Simulation summary

compound	symmetry	theory	formation energy [eV/atom]
Cs2SnAsH	P21/m	r2SCAN+rVV10	-0.46
La2CoGa7	P-4m2	r²SCAN	-0.54
ZnGa3ON3	P1	r²SCAN	-0.82
K5RhO4F2	Amm2	r²SCAN	-1.77
Sc2SiTe	R-3m	r²SCAN	-1.07
RaGd2F8	C2/m	r²SCAN	-4.35
C13H14BN3O	P1	r2SCAN+rVV10	-0.08
ScTaN2	R3m	r²SCAN	-1.76
Hf4ZnAl	C2/m	r²SCAN	-0.24
C16H16O6	P-1	r2SCAN+rVV10	-0.31
FeZrBr6	C2/c	r2SCAN+U+rVV10	-1.31
FrMnTe2	C2/c	r2SCAN+rVV10	-0.78
Y2MgS4	Cmc21	r²SCAN	-2.18
Ca4PNBr2	P2/m	r²SCAN	-1.66
TiNbPd6	P4/mmm	r²SCAN	-0.48
FrCuAlF6	Imma	r²SCAN	-3.06
CrPd2Au6	C2/m	r²SCAN	-0.11
NiPd2Au	R-3m	r²SCAN	-0.02
C12H8O2N4	C2/m	r2SCAN+rVV10	-0.01
Sr2Zn5Si3	P4mm	r²SCAN	-0.36
Ca6As2NS	P21/c	r²SCAN	-1.40
Sr2ZnRhO6	R-3	r²SCAN	-1.90
La4MgRu2	P1	r²SCAN	-0.19
CuInNpSe3	Cmcm	r2SCAN+rVV10	-0.98